Computed values

| Formula | Theory | Remark | Thermochemical threshold energy at 0 K [eV] |
|---|---|---|---|
| gas-phase dissociative electron attachment e⁻ + PdCpH → PdCp⁻ (rearranged) + H | B2GP-PLYP-D3(BJ)//ωB97X-D3(BJ) | not checked against measurements | 1.04 |
| gas-phase dissociative ionization e⁻ + Cr(CO)4(NMe3) → Cr(CO)4⁺ + NMe3 + 2 e⁻ | ωB97M-V//ωB97X-D3(BJ) | not checked against measurements; far from the other functionals; a ground state's spin is unsure | 7.67 |